Calculated properties

1. hexagonal Al₄B₄N₄As₃P (P6̄m2), +1.5% biaxial strain in the (0001) plane: PBE+D3(BJ) energy relative to the unstrained cell 11.22 meV/atom, mean in-plane stress, positive in tension 7.875 GPa